Simulation summary

When Sc2SbSe (space group C2/m, no. 12) is calculated with DFT (r2SCAN), the unit cell dimension a is 6.928 Å, the b lattice parameter is 4.001 Å, the c-axis lattice parameter is 6.990 Å, the density is 5.278 g/cm³, the mean NN distance is 2.813 Å and the avg. distance from Sb to its 6 NNs is 2.891 Å.

When Ga5PAs4 (space group Imm2, no. 44) is calculated with DFT (r2SCAN), the unit cell dimension a is 3.979 Å, the b lattice parameter is 19.88 Å, the c-axis lattice parameter is 5.617 Å, the density is 5.077 g/cm³, the mean NN distance is 2.417 Å and the minimum interatomic distance is 2.367 Å.